DFT results

* hydroxylated α-cristobalite SiO2(101) (single silanols, 4.9 OH/nm²), band of the Si-O stretch of OH bonded to Si (mixed with the motion of the slab's own bonds; one mode per cell) at the reacting site after the step O-H* + Hf(OMe)4 → O-Hf(OMe)3* + MeOH, cell covering 1.6 square nanometres: DFT-PBEsol (remark: not checked against measurements; the product may have lower forms; rough, from few k-points) infrared intensity per cell, sum of the two in-plane polarizations 130 km/mol
* Si(100)-(2×1):H with one H bonded to each Si of every dimer, band of the bend of SiH bonded to three Si (4 modes per cell) at the reacting site after the step Si-H* + Hf(NEtMe)4 → Si-Hf(NEtMe)3* + HNEtMe, cell covering 1.2 square nanometres: r2SCAN+rVV10 (remark: not checked against measurements; this method's intensities are noisy on Si and Ge, and weak ones by twofold or more; the product may have lower forms) IR intensity per cell with the field normal to the surface 0.5 km/mol
* β-Si3N4(0001) with NH2 and NH coverages of 6.0 and 6.0 nm⁻², band of the antisymmetric deformation of CH3 bonded to N (4 modes per cell) at the reacting site after the step N-H* + SiMe3(NMe2) → N-SiMe2(NMe2)* + CH4, cell covering 1.5 square nanometres: DFT-PBEsol (remark: not checked against measurements; the product may have lower forms; rough, from few k-points) infrared intensity per cell, sum of the two in-plane polarizations 31 km/mol